magnesium cadmium tin fluoride (MgCdSn2F12) [I4/mmm] by HSE06 (remark: doubtful: it includes the strain energy of another functional's geometry) => mixing enthalpy with respect to P4/mmm MgSnF6 and P4/mmm CdSnF6 -16.19 meV/atom